Computed values

LDA predicts that the point defect Ga_{Sn} in SnHfS2Te2 in P3m1 (-0.5% (0001) epitaxial strain, dopant fraction 1/4) has a DOS within ~0.4 eV of EF of 0.308 states/eV per atom. r²SCAN gives Ga substituting for Ge (site 2 of 2) in HfZrGe2O8 in I-4 (12.5% Ga) a lattice parameter a of 4.875 angstrom, a c lattice constant of 10.53 angstrom, a mean dopant-site bond length (CN = 4) of 1.857 angstrom and a relative variation of the volume per atom of 0.498 %.